r2SCAN run on Pd2CuNaO6 in Cmmm, No. 65 finished: ΔE_f = -0.72 eV atom⁻¹
r2SCAN run on Hg3S2Cl2 in C2/m, No. 12 finished: ΔE_f = -0.52 eV atom⁻¹
HSE06 run on PtPdF8 in C2, No. 5 finished: calculated E_g (direct) = 2.54 eV
PBE run on CuTiSnS4 in Imma finished: average volume per atom = 20.0 Å³/atom
r2SCAN run on ZnPt3Ti3Sb2 in P3m1, No. 156 finished: average volume per atom = 19.2 Å³/atom
r2SCAN+rVV10 run on SbAs3TeS5 in P21 finished: ΔE_f = -0.16 eV atom⁻¹
r2SCAN+U+rVV10 run on Li3GeVO5 in C2/m, No. 12 finished: theoretical density = 4.32 g cm⁻³, formation energy with respect to competing phases = 41 meV per atom
PBEsol run on Cu2VO7P in Cm, No. 8 finished: average volume per atom = 12.2 Å³/atom
HSE06+D3 run on HgCuSCl in Pmma, No. 51 finished: calculated E_g (direct) = 2.30 eV, theoretical density = 6.27 g cm⁻³, formation energy with respect to competing phases = 6 meV per atom; vs observed: HgCuSCl (orthorhombic): density = 6.16 g/cm³ (295 K, from X-ray cell)
r2SCAN+U run on Li3Mn4O8 in C2/m finished: ΔE_f = -2.10 eV atom⁻¹
r2SCAN+U run on NbMnBa2O6 in C2/c, No. 15 finished: maximum on-site magnetic moment = 3.39 μB, saturation magnetization = 0.00 T, energy gain of the FM state over the most stable alternative spin configuration = -7 meV per magnetic atom
PBE run on KH2F6B in C2, No. 5 finished: ΔE_f = -2.42 eV atom⁻¹
HSEsol run on La3SbSe3 in P2_13, No. 198 finished: average volume per atom = 27.3 Å³/atom
r2SCAN+U run on MgP2O4F4 in C2, no spin finished: theoretical density = 2.31 g cm⁻³
r2SCAN+rVV10 run on Mn12F23 in Imm2, No. 44 finished: ΔE_f = -2.82 eV atom⁻¹
HSE06 run on NaKSO4 in P-3m1, No. 164 finished: magnetic moment = 0.00 μB/atom
PBE run on Ga2Ni2MnTi in P6_3/mmc, No. 194 finished: maximum on-site magnetic moment = 2.71 μB, saturation magnetization = 0.31 T, absolute spin polarisation at the Fermi level = 0.0 %, energy gain of the FM state over the most stable alternative spin configuration = 41 meV per magnetic atom
r2SCAN run on Sr3FeO5 in P4/mmm finished: ΔE_f = -2.62 eV atom⁻¹
PBE run on TaZr2C3 in Immm, No. 71 finished: ΔE_f = -0.80 eV atom⁻¹
r2SCAN+rVV10 run on Rb3TaMn2As4 in Cm finished: magnetic moment = 0.00 μB/atom
r2SCANh run on Hf3Lu4O12 in P-1, No. 2 finished: calculated VBM–CBM gap = 5.97 eV
r2SCAN+rVV10 run on AlIn2ClF4 in P4/mmm, No. 123 finished: ΔE_f = -2.63 eV atom⁻¹
HSE06 run on RbLu3Au2O6 in R-3m finished: magnetic moment = 0.00 μB/atom
r2SCAN+U run on CoSrO2 in Pnma, No. 62 finished: maximum on-site magnetic moment = 2.41 μB, saturation magnetization = 0.00 T, energy gain of the FM state over the most stable alternative spin configuration = -75 meV per magnetic atom
HSE06 run on NaTl3Se4 in I422 finished: calculated VBM–CBM gap = 1.68 eV
r2SCAN run on GdPtIn in Pnma finished: magnetic moment = 2.42 μB/atom
PBE run on La2Pd2O5 in P42/m finished: magnetic moment = 0.00 μB/atom
HSE06 run on SbI3Br2Cl6 in P-1, No. 2 finished: calculated E_g (direct) = 2.17 eV
HSE06 run on ThPbF6 in P-6, No. 174 finished: average volume per atom = 17.2 Å³/atom
r2SCAN run on FeCrScSi2 in Cmme, No. 67 finished: formation energy with respect to competing phases = 55 meV per atom, density of states at the Fermi level = 0.40 per eV per atom
r2SCAN run on AuBiNa2O4 in C2/m, No. 12 finished: calculated VBM–CBM gap = 0.14 eV
r2SCAN run on TaBa2O3N in Pnma, No. 62 finished: ΔE_f = -2.65 eV atom⁻¹